Calculations on AuCu3-type NdPt3 with r2SCAN yield a bulk modulus of 170 GPa.